DFT results

Calculations on CaRu2P2 [I4/mmm] with DFT-PBEsol yield a ρ(300 K) for 8 nm × 8 nm wire of 28.1 μΩ·cm.

Calculations on La₃PdIn₅ [P-62m] with DFT-PBEsol yield a ρ(300 K) for 8 nm × 8 nm wire of 93.5 μΩ·cm.

Calculations on NbW [Imma] with DFT-PBEsol yield a ρ(300 K) for 8 nm × 8 nm wire of 12.9 μΩ·cm.

With DFT-PBEsol, we obtain for Ca₃N [P-3m1] a ρ(300 K) for 8 nm × 8 nm wire of 18.7 μΩ·cm.

With DFT-PBEsol, we obtain for Ti₃SnB₄ [P-6m2] a ρ(300 K) for 8 nm × 8 nm wire of 27.6 μΩ·cm.

With DFT-PBEsol, we obtain for Hf₂Ni [I4/mcm] a ρ(300 K) for 8 nm × 8 nm wire of 119.6 μΩ·cm.

Calculations on Sc₃Ir₃SiP₂ [P-62m] with DFT-PBEsol yield a ρ(300 K) for 8 nm × 8 nm wire of 20.4 μΩ·cm.

With DFT-PBEsol, we obtain for rock-salt hafnium(III) nitride a ρ(300 K) for 8 nm × 8 nm wire of 16.9 μΩ·cm.

Calculations on YCdPb [I4/mmm] with DFT-PBEsol yield a ρ(300 K) for 8 nm × 8 nm wire of 37.0 μΩ·cm.

Calculations on LuYSb₂ [R-3m] with DFT-PBEsol yield a ρ(300 K) for 8 nm × 8 nm wire of 75.5 μΩ·cm.

With DFT-PBEsol, we obtain for LuCuSn [P63mc] a ρ(300 K) for 8 nm × 8 nm wire of 46.8 μΩ·cm.

Calculations on Sc₃Be₈P₈ [P-3m1] with DFT-PBEsol yield a ρ(300 K) for 8 nm × 8 nm wire of 40.8 μΩ·cm.

With DFT-PBEsol, we obtain for Ti₇C [P3m1] a ρ(300 K) for 8 nm × 8 nm wire of 61.6 μΩ·cm.

With DFT-PBEsol, we obtain for Sc₂ON [I4₁/amd] a ρ(300 K) for 8 nm × 8 nm wire of 20.7 μΩ·cm.

With DFT-PBEsol, we obtain for Sr2Au2GeSi [P-6m2] a ρ(300 K) for 8 nm × 8 nm wire of 32.9 μΩ·cm.

With DFT-PBEsol, we obtain for Li₂PtGa [F-43m] a ρ(300 K) for 8 nm × 8 nm wire of 21.0 μΩ·cm.